Simulation summary

Hf3ZrS8 (Pm, monoclinic) by HSE06+D3(BJ) => largest normal-mode wavenumber at the simulation cell's Brillouin-zone center 359.3 cm⁻¹, mixing enthalpy with respect to R-3m HfS2 and R-3m ZrS2 0.392 meV atom⁻¹
ZrBiSe (C2/m, monoclinic) by r²SCAN => largest normal-mode wavenumber at the simulation cell's Brillouin-zone center 220.0 cm⁻¹
MgCdSe2 (P1, triclinic) by GGA-PBEsol => largest normal-mode wavenumber at the simulation cell's Brillouin-zone center 300.7 cm⁻¹
SiSn (C2/c, monoclinic) by HSE => largest normal-mode wavenumber at the simulation cell's Brillouin-zone center 482.8 cm⁻¹